compound; symmetry; system; functional; result
MgTiRuIr; F-43m; +2% biaxial strain in the (111) plane; OFR2; "DOS near EF (about ±0.2 eV) 0.698 states/eV per atom; average Fermi velocity 4.420 10⁵ m/s; E_strain 11.26 meV atom⁻¹; mean in-plane normal stress in the tension-positive convention 6.456 GPa"
GaCu3Mg4; P4/mmm, tetragonal; -; DFT-HSE06; DOS near EF (about ±0.2 eV) 0.281 states/eV per atom